Computed values

The etch step (*Si)SiHF2 + H(g) → *Si• + SiH2F2(g) (H• breaking the last Si-Si back bond) on Si(111) with one H bonded to every outermost Si atom (1.15 nm² cell) was studied in RPBE//r²SCAN+rVV10 (remark: r2SCAN+rVV10 missed its lab check on barriers; no saddle was found; semilocal DFT tends to lower or remove radicals' barriers), where its max_(i<j) (E_j − E_i) along the reaction path, including desorption equals 0.00 eV.
The reaction O-H* + NbCl5 → O-NbCl4* + HCl (first ligand exchange) on (1̄11) surface of monoclinic HfO₂, hydroxylated with 2.3 terminal and 2.3 bridging OH per nm² (1.31 nm² cell) was studied in HSE06-D3(BJ)//r²SCAN+rVV10 (remark: r2SCAN+rVV10 missed its lab check on barriers; a surface atom is also pulled from its site; other bonds change too; the path ends above the lowest product, and the step's own rise may be far lower; the saddle covers only part of the step), where its effective activation barrier E_eff (maximum height of any state above any preceding state, desorption included) equals 1.44 eV.
F migration toward the surface in the Si-terminated hexagonal MoSi₂(101̄1) slab (the most weakly bound atom of an adsorbed layer of 9.8 F atoms/nm² (7 per cell), with the others left on the surface, from its most stable site 2.15 to 4.3 Å deep to that up to 2.15 Å deep) was studied in r²SCAN+rVV10 on rescaled rev-vdW-DF2 geometries (remark: not checked against measurements; metastable, as a structure with a displaced host atom lies lower), where its overall activation barrier E_a (not ZPE-corrected) equals 0.65 eV.
The ligand transfer F* + Sn(acac)2 → acac* + SnF(acac), which hands acac to a top Al atom (originally bonded to 6 F) on six-coordinate site of α-AlF₃(011̄2) (1.92 nm² cell) was studied in RPBE//r²SCAN+rVV10 (remark: r2SCAN+rVV10 missed its lab check on barriers; a lower path may exist; the product has a lower form; the saddle may be that of another motion), where its max_(i<j) (E_j − E_i) along the reaction path, including desorption equals 1.19 eV.
Within rev-vdW-DF2//r²SCAN+rVV10, the etch step *Zn + *OH + HF(g) + NH3(g) → *Zn-F + H2O(g) + NH3(g) (HF turning OH into H2O, with NH3 as the proton's relay) on hydroxylated wurtzite ZnO(0001) with 5.6 bridging OH per nm² (1.08 nm² cell) (remark: not checked against measurements; a better way to the gas may need less; a higher saddle may lie on the way; a lower path may exist; the polar slab has an unscreened field; the saddle covers only a later part of the step) is found to have a ΔE_overall (maximum of later-state minus earlier-state energy, incl. desorption) of 1.83 eV.
The ligand transfer F* + GaCl3 → Cl* + GaFCl2, which hands Cl to a top Al atom (originally bonded to 3 O and 3 F) on surface-fluorinated α-Al₂O₃(0001), 15.3 F nm⁻² (1.37 nm² cell) was studied in HSE06-D3(BJ)//r²SCAN+rVV10 (remark: r2SCAN+rVV10 missed its lab check on barriers; a surface atom is also pulled from its site; the product has a lower form), where its max_(i<j) (E_j − E_i) along the reaction path, including desorption equals 3.64 eV.
The etch step (*Ge)GeH3 + H(g) → *Ge• + GeH4(g) (H• breaking the last Ge-Ge back bond) on Ge(111) with one H bonded to every outermost Ge atom (1.25 nm² cell) was studied in HSE06-D3(BJ)//r²SCAN+rVV10 with a ωB97M-V cluster correction (remark: r2SCAN+rVV10 missed its lab check on barriers; no saddle was found; semilocal DFT tends to lower or remove radicals' barriers), where its max_(i<j) (E_j − E_i) along the reaction path, including desorption equals 0.24 eV.
outward Cl diffusion at the Al-terminated (110) surface of γ-TiAl (indices of the four-atom cell, 1.5 Cl atoms/nm², from its most stable site 2.15 to 5 Å deep to that up to 2.15 Å deep) was studied in BEEF-vdW on rescaled rev-vdW-DF2 geometries (remark: not checked against measurements; metastable, as a structure with a displaced host atom lies lower; the saddle leads to a state with a displaced host atom), where its overall activation barrier E_a (not ZPE-corrected) equals 1.47 eV.
near-surface outward diffusion of atomic F in the Si-terminated PtSi(011) slab (axes b < a < c, 1.3 F atoms/nm², from its most stable site 2.37 to 4.73 Å deep to that up to 2.37 Å deep) was studied in RPBE on rescaled rev-vdW-DF2 geometries (remark: not checked against measurements), where its overall activation barrier E_a (not ZPE-corrected) equals 1.18 eV.
The etch step *YF3 + *O + HF(g) + H2O(g) → *YF3-F + *O-H + H2O(g) (HF splitting its H-F bond over YF3 and O, with H2O as the proton's relay) on fluorinated bixbyite Y2O3(111), with 9.3 F per nm² (1.94 nm² cell) was studied in HSE06-D3(BJ)//r²SCAN+rVV10 (remark: not checked against measurements; a better way to the gas may need less; the surface has many forms, and lower ones may exist), where its ΔE_overall (maximum of later-state minus earlier-state energy, incl. desorption) equals 1.26 eV.
Within HSE06-D3(BJ)//r²SCAN+rVV10, the ligand transfer F* + HCl → Cl* + HF, which hands Cl to a top La atom (originally bonded to 9 F) on LaF₃(0001) surface (1.33 nm² cell) (remark: r2SCAN+rVV10 missed its lab check on barriers; a more strongly bound state lies off this path) is found to have a max_(i<j) (E_j − E_i) along the reaction path, including desorption of 0.46 eV.
inward diffusion of S at the stepped Rh(211) surface (1.4 S atoms/nm², from its most stable site on the surface to that up to 2.15 Å deep) was studied in BEEF-vdW on rescaled rev-vdW-DF2 geometries (remark: not checked against measurements; the saddle leads to a state with a displaced host atom), where its overall activation barrier E_a (not ZPE-corrected) equals 2.63 eV.
Within BEEF-vdW on rescaled rev-vdW-DF2 geometries, outward diffusion of S at the Pd(111) surface (1.7 S atoms/nm², from its most stable site up to 2.15 Å deep to that on the surface) (remark: not checked against measurements; a host atom moved far off its site) is found to have an overall activation barrier E_a (not ZPE-corrected) of 0.39 eV.
The reaction O-Ga(NMe2)2* + H2O → O-Ga(NMe2)(OH)* + HNMe2 (co-reactant's ligand exchange; following O-H* + Ga(NMe2)3 → O-Ga(NMe2)2* + HNMe2; the grafted Ga is bonded to one O and one OH of the surface) on hydroxylated β-Ga2O3(010), with 5.8 terminal OH and 5.8 bridging OH per nm² (1.37 nm² cell) was studied in RPBE//r²SCAN+rVV10 (remark: r2SCAN+rVV10 missed its lab check on barriers; a higher saddle may lie on the way; other bonds change too; the path ends above the lowest product, and the step's own rise may be far lower; the saddle covers only a later part of the step), where its ΔE‡_overall, largest rise from any state to a subsequent one, desorption step included equals 0.59 eV.
The etch step *In + *PH2 + HF(g) → *In-F + PH3(g) (HF turning PH2 into PH3; once the site has reacted with 2 HF) on pristine InP(110) (1.47 nm² cell) was studied in r²SCAN+rVV10 (remark: not checked against measurements; a better way to the gas may need less; a higher saddle may lie on the way; the saddle covers only a later part of the step), where its ΔE_overall (maximum of later-state minus earlier-state energy, incl. desorption) equals 1.24 eV.
inward diffusion of F at the Mo(111) surface (the most weakly bound atom of an adsorbed layer of 5.8 F atoms/nm² (3 per cell), with the others left on the surface, from its most stable site on the surface to that up to 2.15 Å deep) was studied in rev-vdW-DF2 (remark: not checked against measurements; metastable, as a structure with another adatom moved lies lower; a lower route may have been missed), where its overall activation barrier E_a (not ZPE-corrected) equals 5.57 eV, its zero-point energy (ZPE) contribution to the activation barrier equals 0 eV and its frequency factor at 300 °C equals 2.1e+12 s⁻¹.
The etch step (*O)3SiF + HF(g) + HF(g) → (*O)2SiF2 + *OH + HF(g) (HF breaking the Si-O back bond, with a second HF as the proton's relay; once the site has reacted with 1 HF) on bare α-quartz SiO2(0001), closed by siloxane bridges (1.44 nm² cell) was studied in HSE06-D3(BJ)//r²SCAN+rVV10 with a CCSD(T) cluster correction (remark: r2SCAN+rVV10 missed its lab check on barriers; a better way to the gas may need less), where its ΔE_overall (maximum of later-state minus earlier-state energy, incl. desorption) equals 1.04 eV.
F migration at Nb(110) (toward the bulk) (1.6 F atoms/nm², from its most stable site up to 2.15 Å deep to that 2.15 to 4.3 Å deep) was studied in rev-vdW-DF2 (remark: not checked against measurements; a lower minimum on the outer side makes the barrier from there higher), where its overall activation barrier E_a (not ZPE-corrected) equals 0.00 eV, its zero-point energy (ZPE) contribution to the activation barrier equals -0.01 eV and its frequency factor at 300 °C equals 4.3e+12 s⁻¹.
Within RPBE//r²SCAN+rVV10, the ligand transfer F* + Sn(acac)2 → acac* + SnF(acac), which hands acac to the added Zn atom (originally bonded to 5 F) on ZnF2(110) with one added ZnF2 unit (1.65 nm² cell) (remark: r2SCAN+rVV10 missed its lab check on barriers; a higher saddle may lie on the way; a lower path may exist; a more strongly bound state lies off this path; the saddle covers only a later part of the step) is found to have a max_(i<j) (E_j − E_i) along the reaction path, including desorption of 0.35 eV.
The ligand transfer F* + HBr → Br* + HF, which hands Br to a top Sc atom (originally bonded to 5 F) on ScF₃(100) (5-fold-coordinated site) (1.62 nm² cell) was studied in rev-vdW-DF2//r²SCAN+rVV10 (remark: r2SCAN+rVV10 missed its lab check on barriers; a higher saddle may lie on the way; a lower path may exist; a more strongly bound state lies off this path; the saddle covers only a later part of the step; the saddle may be that of another motion), where its max_(i<j) (E_j − E_i) along the reaction path, including desorption equals 0.88 eV.
B migration at Cu(100) (toward the bulk) (1.7 B atoms/nm², from its most stable site up to 2.15 Å deep to that 2.15 to 4.3 Å deep) was studied in r²SCAN+rVV10 on rescaled rev-vdW-DF2 geometries (remark: not checked against measurements; a host atom moved far off its site; metastable, as a structure with a displaced host atom lies lower; a whole plane shifted sideways, so it may depend on the slab's size), where its overall activation barrier E_a (not ZPE-corrected) equals 0.98 eV.
Within rev-vdW-DF2//r²SCAN+rVV10, the etch step (*C)3Si• + FNO(g) → (*C)3SiF + NO(g) (the dangling bond taking F from FNO) on 4H-SiC(0001), with one H on each top Si atom (0.98 nm² cell) (remark: r2SCAN+rVV10 missed its lab check on barriers; no saddle was found; on the hexagonally stacked one of this polytype's two terraces; semilocal DFT tends to lower or remove radicals' barriers) is found to have a ΔE_overall (maximum of later-state minus earlier-state energy, incl. desorption) of 0.10 eV.
near-surface outward diffusion of atomic N in the Al-terminated NiAl(100) slab (1.5 N atoms/nm², from its most stable site up to 2.15 Å deep to that on the surface) was studied in rev-vdW-DF2 (remark: not checked against measurements), where its overall activation barrier E_a (not ZPE-corrected) equals 0.23 eV, its zero-point energy (ZPE) contribution to the activation barrier equals -0.03 eV and its frequency factor at 300 °C equals 8.8e+12 s⁻¹.
The reaction O-H* + Hf(NEtMe)4 → O-Hf(NEtMe)3* + HNEtMe (first ligand exchange) on hydroxylated In₂O₃ (bixbyite) (111), 3.4 bridging OH/nm^2 (1.78 nm² cell) was studied in rev-vdW-DF2//r²SCAN+rVV10 (remark: r2SCAN+rVV10 missed its lab check on barriers; a barrierless path may exist; the path ends above the lowest product, and the step's own rise may be far lower), where its ΔE‡_overall, largest rise from any state to a subsequent one, desorption step included equals 1.03 eV.